First-principles data

Q: What does r²SCAN give for ferroelectric orthorhombic (Pca2_1) HfO2 with 4.69% uncompensated oxygen vacancies (per O site) (Hf32O61 periodic cell, no epitaxial constraint, relaxed lattice) (remark: not checked against measurements)?
A: The cell length a is 5.246 angstrom, the b-axis lattice parameter is 5.025 angstrom and the unit-cell dimension along the c axis is 5.031 angstrom.